We ran DFT (r2SCAN) on K3Cu3W2S7 [P2_1] and found that its theoretical density is 3.78 g/cm^3, its formation energy ΔE_cp relative to the most competing phases is 42 meV/atom and its E_coh per atom is 4.25 eV per atom.